## HgZnPt₂Si₄ [P-3m1]
SevenNet-l3i5 (machine-learned potential) results
remark: doubtful: the cell and its end members may not have kept one structure
excess enthalpy over a mechanical mixture of P-3m1 PtZnSi₂ and P-3m1 PtHgSi₂: -10.06 meV/atom